Simulation summary

A (110) film of Mg2Sc2MnS6 (about 10 Å thick (on the ordered crystal's own axes), with Te for the outermost S) was studied in BLYP, where its electron affinity χ equals 4.11 eV.